| formula | space group | system | method | remark | result |
|---|---|---|---|---|---|
| cubic gallium phosphide | F-43m | substitutional As on the Ga site at the Ga core of a Lomer dislocation, Burgers vector 1/2⟨110⟩, line along ⟨110⟩, glide plane (001), core structure: 5/7 ring, one defect per 15.4 Å of line | r2SCAN | the crystal between the cell's cores is strongly sheared | distance between As and its closest neighboring atom at the core, charge +2 2.32 Å; net atomic charge of As at the dislocation core from Löwdin population analysis, charge state +2 0.31 e; core-centre distance of the minimum-energy site, charge +2 2.2 Å; excess Voronoi volume, in the undecorated dislocation core, of the lowest-energy site for defect charge +2 3.7 % |
| HZO | Pc | substitutional Y impurity at the Zr site next to a substitutional Y impurity at the Zr site, polar orthorhombic phase, Hf and Zr in alternate (001) planes, charge -1, spin 1/2, about C1 symmetry, nucleus: Y with 8 O at 2.15 to 3.05 Å, part of the defect, 2.4 Å from the atom with the most spin | PBEsol on HSE06 geometries | this charge is never the stable one | ∫(ρ↑ − ρ↓) dV over the atom's Voronoi cell -0.001 electrons |
| monoclinic HfO2 | P21/c | Lu on Hf's site next to a vacancy of O, charge 0, spin 1/2, on the O site with 3 Hf at a mean 2.08 Å, about C1 symmetry, nucleus: Hf with 6 O at 2.04 to 2.23 Å, 3.44 Å from the atom with the most spin | HSE06 | hardly checked against measurements for such a metal; the orbital term is left out, and may be large; the isotropic part lacks core polarization | smallest-magnitude principal value of the ¹⁷⁷Hf hyperfine tensor 70.2 MHz; intermediate-magnitude principal value of the ¹⁷⁷Hf hyperfine tensor 74.0 MHz; ¹⁷⁷Hf A-tensor eigenvalue of largest magnitude 102 MHz |
| zinc-blende GaAs | F-43m | Mg on Ga's site next to interstitial H, charge -1, spin 1/2, about Cs symmetry, nucleus: As with 4 Ga at 2.44 to 2.46 Å, 5.73 Å from the atom with the most spin | HSE06 | this charge is never the stable one; not fully relaxed; the isotropic part lacks core polarization; in a test radical the isotropic part was over 25% off the all-electron value | principal HFCC A(⁷⁵As), smallest in magnitude 194 MHz; principal HFCC A(⁷⁵As), intermediate in magnitude 200 MHz; arsenic-75 hyperfine tensor eigenvalue with the largest absolute value 246 MHz |
| amorphous ternary oxide containing gallium and zinc in a mole ratio of 1 to 2 | - | O atom (neighbours Ga at 1.89 Å (which has 4 O), Ga at 1.92 Å (4 O), Zn at 2.07 Å (4 O), Zn at 2.25 Å (4 O)), pristine, quenched model 2, 1 eV broadening, energies calibrated against the measured ZnO peak | r2SCAN with half a core hole | such values missed their lab check; a learned potential made the glass | O K-edge absorption threshold (taken at a cross-section of 0.25 Mb) 532.82 eV; O K-edge XAS centroid (528–548 eV) 538.93 eV; 1st peak energy in O K-XANES (of 2 peaks) 535.2 eV; O K-edge XAS peak position (peak 2 of 2) 545.3 eV |
| aluminum nitride | - | substitutional B impurity at the Al site next to a substitutional Ga impurity at the Al site, charge +1, spin 1/2, about C1 symmetry, nucleus: Ga with 4 N at 1.93 to 2.04 Å, part of the defect, 3.74 Å from the atom with the most spin | PBEsol on HSE06 geometries | - | ⁶⁹Ga quadrupole coupling constant 15.7 MHz; ∫(ρ↑ − ρ↓) dV over the atom's Voronoi cell 0.000 electrons |
| clean (100)-oriented copper surface | - | one impact of a neutral 50 eV Ar atom, incident at 90° to the surface plane, undeflected path 0.95 Å from one Cu and 1.75 Å from a second, both in the topmost layer, target temperature 0 K, depth increasing inward from the highest host atom | r2SCAN molecular dynamics | one trajectory, not a mean | r(projectile–nearest atom) at t = 22.8 fs 1.39 Å; r(projectile–nearest atom) at t = 29.3 fs 1.57 Å; r(projectile–nearest atom) at t = 103.9 fs 2.72 Å; r(projectile–nearest atom) at t = 185.5 fs 3.23 Å; r(projectile–nearest atom) at t = 242.4 fs 3.24 Å; r(projectile–nearest atom) at t = 327.8 fs 4.17 Å |
| β-Si3N4(0001) with 6.0 NH2 and 6.0 NH per nm² | - | reaction N-H* + Mn(iPr-amd)2 → N-Mn(iPr-amd)* + HiPr-amd (first ligand exchange; iPr-amd = N,N'-diisopropylacetamidinato), 1.50 nm² cell | r2SCAN+rVV10 | - | Bader charge on the reacting H atom in the transition state 0.52 e; Bader charge on the reacting Mn atom in the transition state 1.42 e |
| tetragonal vanadium trialuminide | I4/mmm | O interstitial next to a vanadium vacancy, Al3Ti-type structure | RPBE | not checked against measurements | E_f − E_f,min for O sites, Al-rich limit bounded by zero native defect formation energy 0.00 eV; E_f − E_f,min for O sites, V-rich limit bounded by zero native defect formation energy 0.45 eV; defect formation energy relative to the lowest-energy O site, with chemical potentials halfway between their extremes 0.00 eV |
| AlBrCl2* on Al-terminated D0₂₃ (tI16) ZrAl3(110) | - | - | r2SCAN+rVV10//rev-vdW-DF2 | the same calculation in rev-vdW-DF2 missed its lab check on binding energies | Gibbs adsorption energy within the harmonic approximation at 200 °C and 10 Pa -1.03 eV; Gibbs adsorption energy within the harmonic approximation at 300 °C and 10 Pa -0.77 eV; Gibbs adsorption energy within the harmonic approximation at 400 °C and 10 Pa -0.51 eV |
| Mo(CO)6(a) → Mo(CO)5(a) + CO(a) on hydrogen-precovered molybdenum (321) at 10.8 H nm⁻² | - | A = 1.67 nm² | harmonic transition-state theory on optB88-vdW//rev-vdW-DF2 | the same calculation in rev-vdW-DF2 missed its lab check on clean surfaces' barriers; it may split as it lands; the saddle has no imaginary mode on a rigid slab; may be too fast, as any rise to the separated fragments isn't counted | log10 k_fwd (s⁻¹) at 200 °C 11.9; log10 k_fwd (s⁻¹) at 300 °C 12.0; log10 k_fwd (s⁻¹) at 400 °C 12.1 |
| gallium nitride | - | Rh interstitial, charge +2, spin 1/2, about Cs symmetry, nucleus: N with 4 Ga at 1.95 to 2.02 Å and 1 Rh at 2.41 Å, 2.41 Å from the atom with the most spin | HSE06 | - | nitrogen-14 hyperfine interaction tensor eigenvalue closest to zero 37.3 MHz; intermediate-magnitude principal value of the ¹⁴N hyperfine tensor 37.7 MHz; largest-magnitude principal value of the ¹⁴N hyperfine tensor 58.1 MHz; part of the ¹⁴N hyperfine constant a_iso due to core-electron spin polarization -6.46 MHz |
| a-InGaZnO (In:Ga:Zn = 2:3:1) | - | O atom (bonded to 2 Ga; 3.08 Å from the defect) at an O vacancy (charge +2; the missing O was bonded to 2 In, 1 Ga and 1 Zn; nearest metals In at 2.3 Å, Zn at 2.3 Å, In at 2.9 Å, Ga at 2.9 Å and Ga at 3.4 Å) | r2SCAN | not checked against measurements; a learned potential made the glass; without the cell's charged background, about 0.2 eV higher per unit of positive charge; with the core hole its sign may differ | initial-state O 1s core-level shift (CLS) from the mean O binding energy in the defect-free film -0.86 eV; defect-induced initial-state shift in the O 1s binding energy of the same atom -0.23 eV |
| germanium | - | substitutional Cr impurity, charge state 0, 2 unpaired spins, defect concentration 1e20 cm⁻³ | r2SCAN + T-matrix and Boltzmann transport | this method missed its lab check; leaves out scattering by the defect's spin or reorientation | thermal conductivity (lattice part, 200 K) 53.3 W/(m K); thermal conductivity (lattice part, 400 K) 29.9 W/(m K); thermal conductivity (lattice part, 600 K) 20.9 W/(m K) |
| In on Hf's site near the interface of amorphous HfO2 on amorphous InGa3Zn2O8 | - | 1.4 Å into the amorphous HfO2 from interface 2, at a site bonded to 6 O | TASK | one site in one model; shallow levels aren't counted | thermodynamically stable charge state with EF at the valence band maximum of amorphous InGa3Zn2O8 1 e; charge state of lowest formation energy at the conduction band minimum of amorphous InGa3Zn2O8 -1 e |
| a shorted capacitor of polar (Pca21) HfO2 (001) between Mo(110) electrodes | - | 8 cation planes thick, bcc Mo strained to fit the film, abrupt single-domain model, polarization counted from cubic fluorite, with 1/2 O added and 1/2 H added for each outermost cation at its top interface, polarized away from the top interface | PBEsol with a finer k-mesh on r2SCAN+rVV10 geometries | not checked against measurements; includes any change in the interface's reconstruction | ΔE (stoichiometric to hydroxylated interface, O2 and H2 references, 0 K, uncorrected) -4.44 eV per OH added |
| reaction Cu(P(CH3)3)(acac)* → Cu(CH3C(O)CHC(CH2)O)(P(CH3)3)* + H* on Al-terminated θ-CuAl2(001) precovered with 1.6 acac per nm² | - | 1.83 nm² cell, acac: acetylacetonate | rev-vdW-DF2 | this method missed its lab check on clean surfaces' barriers; the surface itself rearranges | transition-state energy relative to that on the clean surface, both referenced to the gas phase -0.07 eV |
| cyclo[CH2CH2CH2CH2CH2CH2CH2CH]* + * → cyclo[CH2CH2CH2CH2CH2CH2CHCH]* + H* over Pt(111) | - | - | harmonic transition-state theory on rev-vdW-DF2 | this method missed its lab check on barriers | log10 k_fwd (s⁻¹) at 200 °C 8.1; log10 k_fwd (s⁻¹) at 300 °C 9.1; log10 k_fwd (s⁻¹) at 400 °C 9.7; log10 of the site-normalized backward rate constant in s⁻¹ at unit coverages, 300 °C 4.5 |
| a shorted capacitor of polar (Pca21) Hf0.5Zr0.5O2 (111) between Rh(111) electrodes | - | 6 cation planes thick, ordered alloy, fcc Rh strained to fit the film, abrupt single-domain model, polarization counted from cubic fluorite, with 1/2 O added and 1/2 H added for each outermost cation at its top interface | TASK on r2SCAN+rVV10 geometries | not checked against measurements | average electron barrier of the two contacts, poled up minus poled down 0.12 eV |
| amorphous In-Ga-Zn oxide (In:Ga:Zn = 4:2:3) | - | metal atom (of those within 4 Å) whose 1s level changes most at an O vacancy (charge +2) | LAK ΔSCF on r2SCAN geometries | not checked against measurements; a learned potential made the glass; without the cell's charged background, about 0.2 eV higher per unit of positive charge; some sites include a lasting rearrangement of the glass | average In 3d chemical shift at 11 indium sites from the mean indium binding energy in the defect-free film 0.49 eV; In 3d XPS binding-energy shift from the element's average in the defect-free film (lowest of 11 sites occupied by In) -0.10 eV; maximum ΔEB(In 3d) over 11 In-occupied sites, referenced to the mean for In in the defect-free film 0.72 eV; In 3d XPS binding-energy shift from the element's average in the defect-free film (mean over the 4 sites 4-fold coordinated by O) 0.63 eV; In 3d XPS binding-energy shift from the element's average in the defect-free film (mean over the 7 sites 5-fold coordinated by O) 0.40 eV |
| low-cristobalite SiO2(101) carrying 4.9 single (Q³) SiOH groups per 100 Å² | - | reaction O-Ti(OMe)3* + H2O → O-Ti(OH)(OMe)2* + MeOH (co-reactant's ligand exchange; following O-H* + Ti(OMe)4 → O-Ti(OMe)3* + MeOH; the grafted Ti is bonded to one O and one OH of the surface), simulation cell of area 1.63 nm² | r2SCAN+rVV10 | - | zero-point correction to the barrier height measured from the adsorbed reactants -0.08 eV; zero-point vibrational energy (ZPVE) correction to the transition state energy with respect to the isolated reactants 0.04 eV; change in zero-point energy upon adsorption, before any reaction 0.12 eV; ΔZPE (separated reactants → separated products) 0.05 eV |
| trigonal ditantalum nitride | P-31m | substitutional Sb impurity at the N site, most favorable crystallographically distinct site | RPBE on r2SCAN geometries | not checked against measurements | Sb impurity formation energy, referenced to bulk Sb and N2 9.20 eV |
| cubic yttria | - | substitutional Hf impurity at the Y site next to a substitutional N impurity at the O site, most stable geometry for each charge state | HSE06 | not checked against measurements | relaxation volume (charge state -1, electron reservoir at the VBM) -2.0 Å^3; ΔV_rel (q = -1, EF = EC) -6.7 Å^3 |
| tetragonal MgZnSe2 | P-4m2 | substitutional Bi impurity at the Zn site, chemically ordered alloy | r2SCAN+rVV10 with HSE06 band edges + a polaron self-interaction correction | - | zero-phonon transition energy for hole capture by the q = 0 defect 1.96 eV; reorganisation energy λ for hole capture by a centre of charge 0 0.83 eV; avg. phonon energy (h⁺ capture at q = 0) 16 meV; Huang–Rhys factor (lower bound) for hole capture in the 0 charge state 52.6; classical nonradiative hole-trapping barrier (defect charge 0 before capture) 0.39 eV; emission FWHM at 300 K for hole capture in charge state 0 0.49 eV |
| aqueous-phase scission of the aluminum–phosphorus bond in Al(OH)2(H2O)-PH2 (a molecular model for AlP) by HF | - | 3 additional explicit water molecules, 1 M etchant, pathway in which the metal first binds the incoming group | ωB97M-V/C-PCM//B3LYP-D4 | this method missed its lab check; includes the metal's uptake of water; the metal may hold too few waters | G(reactant complex) − G(separated reactants) at 25 °C -24.4 kJ mol⁻¹; Gibbs energy change at 25 °C on going from the separated reactants to transition state 1 (Al-F formation accompanied by 3 H transfers) 8.5 kJ mol⁻¹; G(first intermediate) − G(separated reactants) at 25 °C (intermediate with the bond intact and a new non-water group on the metal) -60.1 kJ mol⁻¹; relative free energy of the second transition structure (H transfer) at 25 °C, with the sum of the isolated reactants set to zero -18.8 kJ mol⁻¹; Gibbs free energy change at 25 °C from the separated reactants to the second intermediate, with the bond intact and a new non-water ligand on the metal center -107.3 kJ mol⁻¹; G(product complex) − G(separated reactants) at 25 °C -131.6 kJ mol⁻¹ |
| wurtzite AlN with Zr on 6.25% of the cation sites and compensating vacancies on 2.08% of the cation sites | - | (0001) film at -3% biaxial strain, one quasi-random Al44Zr3N48 cell, uniform polarization reversal through the layered hexagonal structure | HSE06 on r2SCAN+rVV10 geometries | - | calculated bandgap energy (at the transition state) 3.68 eV |
| SiI2N(CH3)2* → N(CH3)2* + SiI2* on the Si-terminated ZrSi2(021) surface (c < a < b) | - | - | harmonic transition-state theory on optB88-vdW//rev-vdW-DF2 | the same calculation in rev-vdW-DF2 missed its lab check on barriers; the barrier may be too low, as DFT didn't follow the whole path | log10 k_fwd (s⁻¹) at 200 °C 9.2; log10 k_fwd (s⁻¹) at 300 °C 9.9; log10 k_fwd (s⁻¹) at 400 °C 10.4; log10 of the site-normalized backward rate constant in s⁻¹ at unit coverages, 300 °C 4.9 |
| amorphous In-Zn oxide (In:Zn = 2:1) | - | Zn atom (neighbours O at 1.92, 1.95, 1.97 and 2.13 Å; nearest metal Zn at 2.69 Å; 2.83 Å from the defect) at interstitial H (charge +1; as a hydroxyl; nearest metals In at 2.7 Å, In at 2.8 Å, Zn at 2.8 Å, In at 2.9 Å and In at 3.1 Å) | LAK ΔSCF on r2SCAN geometries | not checked against measurements; a learned potential made the glass; without the cell's charged background, about 0.2 eV higher per unit of positive charge | Zn 2p XPS binding energy shift vs. the mean over Zn atoms in the defect-free film 0.46 eV |
| Si0.5Ge0.5(100)-(2×1):Cl (one Cl per dimer atom) | - | etch step (*Si)2(*SiCl)GeCl + HCl(g) → (*Si)(*SiCl)GeCl2 + *SiH (HCl breaking the Ge-Si back bond), at the Ge atom initially bonded to one Cl (2.16 Å) and three Si (2.40, 2.41, 2.46 Å), 2.41 Å bond cleaved, 1.22 nm² surface cell | transition-state theory on rev-vdW-DF2//r2SCAN+rVV10 | r2SCAN+rVV10 missed its lab check on barriers; a lower path may exist; one random arrangement of the alloy | log₁₀ of the barrier-crossing rate (s⁻¹ per free site) from the gas phase at 25 °C and 1 Torr -23.0; log₁₀ of the barrier-crossing rate (s⁻¹ per free site) from the gas phase at 250 °C and 1 Torr -11.8; log₁₀ of the barrier-crossing rate (s⁻¹ per free site) from the gas phase at 600 °C and 1 Torr -5.8; decadic logarithm of the barrier-crossing rate constant in s⁻¹ from the adsorbed state at 25 °C -16.4 |
| N substituting for O near the a-Al2O3/a-InGa3Zn2O8 interface | - | site with 1 Ga, 2 In and 1 Zn neighbors in amorphous InGa3Zn2O8, 6.3 Å away from interface 1 | HSE06 | one site in one model; one charge is only metastable; the glass itself may hold the carrier; includes a wider rearrangement of the stack; not converged with the cell's size; an unsure charge correction; its depth differs with its charge; this method missed its lab check | Fermi level above the amorphous InGa3Zn2O8 VBM at which charge states +3 and +2 have equal formation energy 3.08 eV; thermodynamic transition level (+3/+2), energy below the conduction band minimum of amorphous InGa3Zn2O8 -0.22 eV; Fermi level above the amorphous Al2O3 VBM at which charge states +3 and +2 have equal formation energy 2.86 eV; thermodynamic transition level (+3/+2), energy below the conduction band minimum of amorphous Al2O3 2.58 eV |
| reaction Al(dmap)Cl* → AlCl* + dmap* on Al-terminated Ni2Al3(10-11) | - | dmap: 1-dimethylamino-2-propoxide | RPBE//rev-vdW-DF2 | DFT didn't follow the whole path | forward activation barrier from the adsorbed reactant 1.29 eV |
| shorted KNbO3-based FeCAP (P4mm phase, (001) orientation) with Pt(001) electrodes | - | 16 cation planes thick, ending in NbO2 below and KO above, fcc Pt strained to fit the film, abrupt single-domain model, polarized toward the top interface, reached by spontaneous reversal from the opposite polarity, at the interface that the polarization points toward | r2SCAN+rVV10 | not checked against measurements | interplanar distance from the film's interfacial cation layer to the nearest electrode plane 2.59 Å; buckling of the first electrode layer 0.43 Å; Bader charge per unit area of the electrode half nearer the interface 0.20 e/nm²; mean QTAIM charge of the outermost O atoms in the film -1.09 e; z(outermost O) − z(outermost cations) in the film (z pointing outward) 0.14 Å |